Simulation summary

With r2SCAN with HSE06's shift, we obtain for amorphous zinc tin aluminum indium oxide (Sn/(Zn+Sn+Al+In) = 0.23, Al/(Zn+Sn+Al+In) = 0.21, In/(Zn+Sn+Al+In) = 0.16) (remark: a learned potential made the glass) an optical constant n at 633 nm of 1.977.